{"formula": "ScVO3", "sg": "Pnma", "xc": "r2SCAN+U (on a learned potential's structures, which DFT didn't relax again where its forces were small, with any size correction from that potential's own relaxations)", "remark": "here with no correction for the supercell's size", "3D O vacancy migration barrier [eV]": 0.48}
{"formula": "HfSnO4", "sg": "P2/c", "case": "ion: O, by: vacancy, directions: 3", "xc": "r2SCAN (on a learned potential's structures, which DFT didn't relax again where its forces were small, with any size correction from that potential's own relaxations)", "remark": "here with no correction for the supercell's size", "3D O vacancy migration barrier [eV]": 1.43}
{"formula": "perovskite ScCrO3", "xc": "r2SCAN (on a learned potential's structures, which DFT didn't relax again where its forces were small, with any size correction from that potential's own relaxations)", "remark": "here with no correction for the supercell's size", "3D O vacancy migration barrier [eV]": 0.99}
{"formula": "Gd3Ga5O12 garnet", "xc": "r2SCAN (on a learned potential's structures, which DFT didn't relax again where its forces were small, with any size correction from that potential's own relaxations)", "remark": "here with no correction for the supercell's size", "3D O vacancy migration barrier [eV]": 0.63}
{"formula": "ilmenite-type MgGeO3", "sg": "R-3", "case": "ion: O, by: vacancy, directions: 3", "xc": "r2SCAN (on a learned potential's structures, which DFT didn't relax again where its forces were small, with any size correction from that potential's own relaxations)", "3D O vacancy migration barrier [eV]": 1.94}